Task: estimate the PET-OMat-S (machine-learned potential) result for Nd$_{2}$MnReGa$_{2}$ in P$\bar{4}$m2.
Answer: shear modulus (VRH average) 21.86 GPa, modulus of elasticity (Hill average) 59.34 GPa, C11 107.8 GPa, C12 46.68 GPa, C13 56.87 GPa and C33 88.56 GPa